First-principles data

(2×1)-reconstructed Ge(100) surface with one Ge–OH and one Ge–H per dimer, all Ge–OH on the same side of the row, surface Ge atom (bonded to 3 Ge, and to O of the adsorbate; 1.7 Å below the adsorbate-free surface's top heavy atom) beside reacted CO (turned into CHO2 (with OH from the slab, on Ge)), adsorbed at a surface density of 0.78 × 10¹⁴ per cm² by r2SCAN on r2SCAN+rVV10 geometries (remark: other products may be lower) -> ground-state Bader charge of Ge 0.54 e, Bader charge on core-ionised Ge, counting the hole's positive charge 0.32 e
ZrB2 [P6/mmm], Ge atom occupying a Zr lattice site (Ge_Zr) by r²SCAN -> q_Bader(Ge) 0.57 e, Ge site moment, m(Ge) 0 Bohr magnetons, relaxation volume ΔV_rel 0.3 Å^3, nearest Ge–B separation 2.57 angstrom, nearest Ge–Zr separation 3.13 angstrom
bare Si0.5Ge0.5(100), with buckled dimers (p(2×2)), surface Ge atom (bonded to 3 Si, and to Hf of the adsorbate; 0.2 Å below the adsorbate-free surface's top heavy atom) beside reacted HfCp(NMe2)3 (split into C9H17HfN2 (on Ge) and C2H6N (on Si)), coverage 0.82 per nm² by r2SCAN on r2SCAN+rVV10 geometries (remark: one random arrangement of the alloy; other products may be lower) -> ground-state Bader charge of Ge -0.45 e, Bader charge on core-ionised Ge, counting the hole's positive charge -0.90 e
Ti2CN [I41/amd], Ge atom occupying a C lattice site (Ge_C), alloy with an ordered atomic arrangement by r²SCAN -> q_Bader(Ge) -1.11 e, Ge site moment, m(Ge) 0 Bohr magnetons, relaxation volume ΔV_rel 12.7 Å^3, nearest Ge–Ti separation 2.32 angstrom
added germanium atom in amorphous SiO2 with OH/Si = 1/6, net charge +2, mean of per-cell minimum-energy sites by r²SCAN (remark: the glass is a bond-switching model) -> QTAIM charge of Ge 1.44 e, total magnetization 0.0 Bohr magnetons
Re [P63/mmc], vacancy-assisted Ge migration, occupying the Re lattice site, associated with a missing Re atom by r²SCAN -> Bader charge on Ge at the saddle point -0.16 e, Ge magnetic moment at the saddle point 0 Bohr magnetons, relaxation volume ΔV_rel at the transition state -3.5 Å^3, minimum Ge-Re distance at the transition state 2.59 angstrom
4H-SiC [P63mc], B atom occupying a C lattice site next to a Ge atom occupying a Si lattice site (B_C–Ge_Si), 4H polytype, charge -1, on the C site with 4 Si at 1.89 Å and the Si site with 4 C at 1.89 to 1.90 Å, atom: Ge with 1 B at 1.95 Å and 3 C at 1.97 to 1.98 Å, part of the defect by r²SCAN -> ground-state Bader charge of Ge 1.13 e
wurtzite AlN [P63mc], Ge atom occupying an Al lattice site next to a Zr atom occupying an Al lattice site (Ge_Al–Zr_Al), charge 0, atom: Ge with 3 N at 1.96 to 1.98 Å, part of the defect by r²SCAN -> ground-state Bader charge of Ge 1.03 e
hexagonal La2O3 [P-3m1], Ge on La's site next to N on O's site, charge +2, on the O site with 4 La at 2.37 to 2.45 Å, atom: Ge with 3 O at 1.79 to 1.81 Å and 1 N at 1.86 Å, part of the defect by r²SCAN -> ground-state Bader charge of Ge 2.24 e
IrSi [Pnma], one added atom of germanium, having replaced one Si by kick-out, that Si pushed off its site by r²SCAN -> q_Bader(Ge) 0.46 e, Ge site moment, m(Ge) 0 Bohr magnetons, relaxation volume ΔV_rel 17.2 Å^3, nearest Ge–Ir separation 2.41 angstrom, nearest Ge–Si separation 2.42 angstrom